DFT results

At the r²SCAN level, the (001) face of tetragonal Ca<sub>5</sub>Mg<sub>4</sub>V<sub>6</sub>O<sub>24</sub> (I4<sub>1</sub>22, #98) shows a surface energy of 1.0 J/m².
According to r²SCAN, the (301) face of orthorhombic CuSbTe (Pnma, #62) has a surface energy of 0.3 J/m².